amorphous InGaZnO4 (cooled at 3 K/ps), O atom (neighbours Ga at 1.81 Å (which has 4 O), Zn at 1.88 Å (4 O), In at 2.10 Å (5 O); 3.72 Å from the defect) at an O vacancy holding one H (charge -1; as H on metal; the missing O was bonded to 2 In and 1 Zn; nearest metals Zn at 1.4 Å, Ga at 1.5 Å, In at 2.4 Å, Zn at 2.9 Å and Zn at 3.5 Å)
functional: HSE06 on r2SCAN geometries
remark: such values missed their lab check; a learned potential made the glass; metals trap two of the electrons, and in HSE06 such forms are almost never as stable as charge +1
quadrupole coupling C_Q of ¹⁷O: 5.69 MHz
field-gradient asymmetry η: 0.39